Computed values

| Formula | Case | Method | Remark | Length of the new tin–oxygen bond in the reaction product [Å] |
|---|---|---|---|---|
| amorphous SiO2 with 4.1 OH per nm² | reaction O-H* + O-SnMe3* → (O)2SnMe2* + CH4 (later ligand exchange; following O-H* + SnMe4 → O-SnMe3* + CH4; the grafted Sn is bonded to one O of the surface), 1.45 nm² cell | r2SCAN+rVV10 | may be largely strain; one patch of a glass that a learned potential made | 1.99 |